Simulation summary

Q: What does r²SCAN give for an O atom (bonded to 4 In; 2.67 Å from the defect) at an O vacancy holding two H (charge 0; as two H on metals; the missing O was bonded to 3 In and 1 Ga; nearest metals In at 2.2 Å, In at 2.2 Å, In at 2.2 Å, Ga at 2.3 Å and In at 3.1 Å) in amorphous mixed oxide of indium, gallium and zinc in the atomic proportions 4:1:1 (remark: not checked against measurements; a learned potential made the glass; with the core hole its sign may differ)?
A: The initial-state O 1s binding-energy shift (relative to its element's mean in the defect-free film) is 0.30 eV and the initial-state O 1s binding-energy shift (relative to the same atom without the defect) is 0.18 eV.

Task: estimate the ωB97X-D3(BJ) result for gaseous BCl2(NHMe)⁺ (doublet, cation of: dichloro(methylamino)borane).
Answer: Hirshfeld charge on the B atom 0.25 e, Hirshfeld charge on each Cl atom 0.08 e, Hirshfeld charge on the methylamido ligand 0.60 e, Hirshfeld spin population on the B atom 0.03, Hirshfeld spin population on each Cl atom 0.04 and Hirshfeld spin population on the methylamido ligand 0.88

Q: What does a collision-limit estimate on PBE0-D3(BJ) give for the gas-phase reaction Hf(tBu)Cl3 → HfCl3 + tBu (remark: not checked against measurements)?
A: The log10 of an upper bound on the high-pressure rate constant in s⁻¹ (200 °C) is -9.5, the log10 of an upper bound on the high-pressure rate constant in s⁻¹ (300 °C) is -4.5 and the log10 of an upper bound on the high-pressure rate constant in s⁻¹ (400 °C) is -0.9.

Q: What does PBE0-D3(BJ)/SMD//B3LYP-D4 with no outer waters give for the aqueous conversion of [Fe(CH2O2)(OH)(H2O)4]²⁺ (octahedral, sextet, ligand bound by 1 carboxyl O, protonated at carboxyl O) to [Fe(CHO2)(H2O)5]²⁺ (octahedral, sextet, ligand bound by 1 carboxyl O) (balanced by liquid water; ligand, in any protonation state: formate) (remark: not checked against measurements)?
A: The standard Gibbs energy change at 25 °C is -3.6 kJ/mol.